DFT results

| Crystal | System | Theory | Remark | Relative reduction in κ_ph (300 K) [%] | Defect-induced thermal resistivity at room temperature [m K/kW] |
|---|---|---|---|---|---|
| zinc-blende indium arsenide | Cl dopant on an As site, 1E20 defects/cc, defect charge +2, free-carrier scattering off | r²SCAN + T-matrix and Boltzmann transport | this method missed its lab check on dopants that give free carriers; the defect's scattering is probably a little low; the host's gap nearly or wholly closes in this functional | 55 | 50 |